Crystal & Symmetry & Case & Method & Remark & Result \\
\hline
VPdTe₄ & Cm, monoclinic & sheet, 2-layer-thick film & HSE06+D3(BJ) & - & electronic density of states near the Fermi level (within about 0.2 eV) 0.279 states/eV per atom; spin polarization around the Fermi energy -16.63 %; maximum local spin moment 1.633 Bohr magnetons \\
Co2Ni & I41/amd & (001) surface, 15.5 Å film & GGA-PBEsol & - & electronic density of states near the Fermi level (within about 0.2 eV) 1.101 states/eV per atom; maximum local spin moment 1.900 Bohr magnetons \\
MnFeNi₂(110) surface & Pmmm, orthorhombic & slab thickness = 6.0 Å & GGA-PBEsol & not the ground state & electronic density of states near the Fermi level (within about 0.2 eV) 1.184 states/eV per atom; spin polarization around the Fermi energy -22.17 %; maximum local spin moment 3.440 Bohr magnetons \\
GdPtSi & - & (110) film, about 7 Å thick, with Au for the outermost Pt & HSE & - & electronic density of states near the Fermi level (within about 0.2 eV) 0.471 states/eV per atom; spin polarization around the Fermi energy 7.61 %; maximum local spin moment 7.180 Bohr magnetons \\
NbPd₂Al₃(101) surface & P4/mmm, tetragonal & slab thickness = 14.1 Å & r²SCAN & - & electronic density of states near the Fermi level (within about 0.2 eV) 0.372 states/eV per atom \\
TiAu₃Zn₂(110) surface & P4/mmm, tetragonal & slab thickness = 8.6 Å & r²SCAN & - & electronic density of states near the Fermi level (within about 0.2 eV) 0.473 states/eV per atom; maximum local spin moment 1.251 Bohr magnetons \\
Co2AgAl3 & P4/mmm & (110) surface, 4.0 Å film & DFT-LDA & - & electronic density of states near the Fermi level (within about 0.2 eV) 0.935 states/eV per atom; spin polarization around the Fermi energy -53.49 %; maximum local spin moment 0.701 Bohr magnetons \\
SrMg₂Y(110) surface & P4/mmm, tetragonal & slab thickness = 13.9 Å & optB88-vdW & - & electronic density of states near the Fermi level (within about 0.2 eV) 1.259 states/eV per atom \\